Calculated properties

formula  case  functional  a_iso(¹⁴N) [MHz]  ¹⁴N anisotropic hyperfine constant b (A∥ = a + 2b) [MHz]  quadrupolar coupling constant CQ for nitrogen-14 [MHz]  atomic spin population (Voronoi partitioning) [electrons]
β-Si3N4  Mg dopant on a Si site, charge -1, spin 1/2, about Cs symmetry, nucleus: N with 2 Si at 1.74 Å and 1 Mg at 2.01 Å, with the most spin  PBEsol on HSE06 geometries  13.5  26.1  3.32  0.543